{"compound": "HfO2", "space_group": "Pca21", "system": "interstitial O, net spin 0 μB at charge 0 and 1 μB at charge -1", "method": "HISS", "remark": "a lower electronic state was found; one charge is never the lowest (negative U); such values missed their lab check", "E_opt (vertical), electron photoionization to the conduction band from charge -1 [eV]": 6.84, "vertical emission energy for radiative capture of a hole by the defect in charge state -1 [eV]": 0.13}
{"compound": "bixbyite Y₂O₃", "system": "Co-for-Y substitution (Co_Y), on the Y site with 6 O neighbours at a mean 2.28 Å, net spin 5 μB at charge +3 and 6 μB at charge +2", "method": "HISS", "remark": "the same atoms are lower as another defect; may be a broken-symmetry spin state; the spin is unsure; a lower electronic state was found; the host also self-traps holes; such values missed their lab check", "vertical optical ionization energy, hole to the valence band, initial charge state +3 [eV]": 2.25}
{"compound": "Si", "system": "F interstitial defect complexed with a Sn substitutional (Fᵢ–Sn_Si), net spin 0 μB at charge +1 and 1 μB at charge 0, in a metastable form at charge +1", "method": "HISS", "remark": "it has rearranged away from the named sites; one charge is never the lowest (negative U); the pair isn't bound at some charges; such values missed their lab check", "E_opt (vertical), electron photoionization to the conduction band from charge 0 [eV]": 0.33, "vertical emission energy for radiative capture of a hole by the defect in charge state 0 [eV]": 1.09}
{"compound": "CuAu-type In₀.₅Ga₀.₅As", "system": "Ru-for-Ga substitution (Ru_Ga), net spin 0 μB at charge +1 and 1 μB at charge 0", "method": "DD-r2SCAN", "remark": "such values missed their lab check", "E_opt (vertical), electron photoionization to the conduction band from charge 0 [eV]": 0.34, "vertical emission energy for radiative capture of a hole by the defect in charge state 0 [eV]": 0.31}
{"compound": "bixbyite In₂O₃", "system": "Co-for-In substitution (Co_In), on the In site with 6 O neighbours at a mean 2.18 Å, net spin 3 μB at charge +1 and 4 μB at charge 0, in a metastable form at charge +1", "method": "HISS", "remark": "the host also self-traps holes; such values missed their lab check", "vertical optical ionization energy, hole to the valence band, initial charge state +1 [eV]": 1.78}
{"compound": "CdTe", "system": "F-for-Te substitution (F_Te), net spin 1 μB at charge 0 and 0 μB at charge -1", "method": "r²SCAN", "remark": "one charge is never the lowest (negative U); it has rearranged away from the named sites; such energies were too low in their lab check", "E_opt (vertical), electron photoionization to the conduction band from charge -1 [eV]": 0.94, "vertical emission energy for radiative capture of a hole by the defect in charge state -1 [eV]": 0.24}
{"compound": "beta-Ga2O3", "space_group": "C2/m", "system": "S on O's site next to a vacancy of O, on the O site with 3 Ga neighbours at a mean 1.91 Å and the O site with 4 Ga neighbours at a mean 2.01 Å, net spin 0 μB at charge +2 and 1 μB at charge +1, in a metastable form at charge +1", "method": "r²SCAN", "remark": "one charge is never the lowest (negative U); one charge would lose its carrier to a band; such energies were too low in their lab check", "E_opt (vertical), electron photoionization to the conduction band from charge +1 [eV]": 0.69}
{"compound": "wurtzite BeO", "space_group": "P63mc", "system": "F on O's site, net spin 0 μB at charge -1 and 1 μB at charge -2", "method": "DD-r2SCAN", "remark": "one charge is never the lowest (negative U); such values missed their lab check", "E_opt (vertical), electron photoionization to the conduction band from charge -2 [eV]": 3.10, "vertical emission energy for radiative capture of a hole by the defect in charge state -2 [eV]": 8.62}